Computed values

zirconium-doped HfO₂ in the polar Pca2_1 phase, Zr on 25% of cation sites (stress-free, one quasi-random Hf24Zr8O64 cell, uniform polarization reversal with the polar and spacer layers swapping roles) was studied in r²SCAN (remark: not checked against measurements), where its energy of the reversed state relative to the start, with the dopants left in place equals 0.1 meV per formula unit and its spontaneous polarization (half the charge switched along c) equals 52.1 μC/cm².